Simulation summary

Formula  Space group  System  Method  Remark  Result
CCO adsorbed on Mo(321) precovered with 18.9 O per nm²  -  1.11 nm² cell  rev-vdW-DF2  this method missed its lab check on clean surfaces; the surface itself rearranges; the layer rearranges into a lower form than its reference; an adsorbed state may be short-lived; may include a further rebuilding of the surface  formation energy (against CH4(g), H2O(g) and H2(g)) 4.84 eV; change in adsorption energy from the clean surface (positive if weaker) 3.36 eV
amorphous In-Ga oxide (In:Ga = 1:2)  -  H atom (of a hydroxyl; nearest O at 0.976 and 2.05 Å; its O has Ga at 1.92 Å (which has 4 O), In at 2.13 Å (6 O)) at interstitial H (charge +1; as a hydroxyl; nearest metals Ga at 2.5 Å, In at 2.6 Å, Ga at 2.7 Å, Ga at 2.8 Å and In at 3.2 Å)  r²SCAN  such values missed their lab check, which had only other elements; a learned potential made the glass  quadrupole coupling C_Q of ²H 0.260 MHz; field-gradient asymmetry η 0.08
Mg at the Σ11 (332)[1-10] symmetric tilt grain boundary in fcc Cu  -  one solute atom per 1.20 nm²  RPBE  only its sign in r2SCAN was checked against measurements  Rice-Wang change in the work of separation per solute atom (negative if embrittling) (solute at its most stable site on either fracture surface) -0.01 eV
hydroxylated α-Al2O3(0001) with 15.3 bridging OH per nm²  -  reaction O-H* + SiHMe3 → O-SiMe3* + H2 (first ligand exchange), 1.37 nm² cell  RPBE//r2SCAN+rVV10  not checked against measurements  adsorption energy before reaction (negative if bound) 0.25 eV; reaction energy (from the separated reactants to the separated products) 1.45 eV; reaction energy (from the separated reactants to the separated products, at the best site found) 0.20 eV; reaction energy (from the separated reactants to the adsorbed products, before desorption) 1.48 eV; desorption energy of the gaseous product -0.03 eV
GaN(0001) surface with Cl at three-quarter coverage with respect to the top Ga layer  -  recoil ejection of Cl from the surface, kick along the outward normal to the Cl atom, which has 1 Cl-Ga bond to the surface and is outermost, 1.05 nm² cell at 0 K  RPBE on r2SCAN geometries  not checked against measurements  frozen-atom removal energy (to take neutral Cl far away with every atom frozen) 3.72 eV
transition state 3 in the aqueous-phase Si–O scission of the SiO2 model cluster Si(OH)2F-OSi(OH)3 by H3PO4  -  6 further explicit waters, etchant at 1 mol/L, associative path; at this point: Si-O breaks  ωB97M-V/SMD//B3LYP-D4  -  Si-O Wiberg bond order (bond to the leaving group) 0.22; intrinsic atomic orbital charge on the central Si 1.95 e; intrinsic atomic orbital charge on the leaving O -0.88 e
the gas-phase silylation Pt(CH3)2(CO)2 + Si2H6 → Pt(SiH3)(CH3)(CO)2 + SiH3CH3  -  -  transition-state theory with Eckart tunneling on ωB97M-V//ωB97X-D3(BJ)  not checked against measurements; a far lower saddle may exist  log10 of the reaction probability per collision (100 °C, high-pressure limit) -18.0; log10 of the reaction probability per collision (200 °C, high-pressure limit) -15.5; log10 of the reaction probability per collision (300 °C, high-pressure limit) -13.9; log10 of the reaction probability per collision (400 °C, high-pressure limit) -12.7
polar orthorhombic (Pca21) ZrO2 with Y on 12.5% of the cation sites and compensating vacancies on 3.12% of the O sites  -  clamped to the polar phase's (111) plane at +2% biaxial strain, in its own lowest orientation, one quasi-random Zr28Y4O62 cell  HSE06 on r2SCAN+rVV10 geometries  not checked against measurements; the polar phase is strongly distorted; a more distorted form of the stress-free polar phase is lower; the best-oriented polar phase is strongly distorted  energy relative to the polar Pca21 film 0.0 meV per formula unit
bare Rh(100) following hydrogen adsorption, 3.5 × 10¹⁴ cm⁻² H added  -  removal of one surface atom as Rh(g), 1.15 nm² cell  RPBE//r2SCAN+rVV10  not checked against measurements; an upper bound  removal energy (at the easiest site found, with any ligands taken from the surface) 5.52 eV
α-cristobalite SiO2(101) with 4.9 single silanols per nm²  -  band of the Hf-O stretch of OH bonded to Hf (mixed with the motion of the slab's own bonds; the highest in wavenumber of 3 such; one mode per cell) at the reacting site before the step Hf-O-H* + TiCl4 → Hf-O-TiCl3* + HCl (earlier: HfCl4 binds at O-H and loses Cl as HCl, then H2O replaces the grafted group's Cl with OH, releasing HCl (three times)), 1.6 nm² cell  PBEsol  not checked against measurements; less sure, as it couples to atoms that were held  infrared intensity (per cell, field normal to the surface) 85 km/mol
decomposition of adsorbed Ir(acac)2 to adsorbed Ir(acac) and adsorbed acetylacetonate on Ir(100)  -  acac: acetylacetonate  optB88-vdW//rev-vdW-DF2  the same calculation in rev-vdW-DF2 missed its lab check; the barrier may be far too high, as the path may not begin at the reactant's lowest pose  activation barrier from the adsorbed reactant 0.76 eV
Re  P63/mmc  O trapped at a vacancy  r2SCAN+rVV10 on rescaled r2SCAN geometries  not checked against measurements  log10 of the vacancies per host atom needed to trap half of the O (100 °C) -30.3; log10 of the vacancies per host atom needed to trap half of the O (400 °C) -17.0; log10 of the vacancies per host atom needed to trap half of the O (800 °C) -10.8